| crystal | space group | case | theory | remark | result |
|---|---|---|---|---|---|
| Sn4CuPd | Fmmm | neutral vacancy on the Pd sublattice, pure-element reservoirs, 24-atom supercell | hybrid DFT (HSE06) | doubtful: it includes the strain energy of another functional's geometry | E_form 1.70 eV |
| Ga2In2SSe3 | Pm | ultrathin sheet, 1 monolayer | DFT (r2SCAN) | - | theoretical smallest valence-to-conduction band gap at the same k-point 2.156 eV |